LuNi4Au (F-43m): theory against experiment

Lattice constant a. Calculations give 6.845 Å with r2SCAN. Experiment gives 6.948 Å (MgSnCu4 type, X-ray powder diffraction).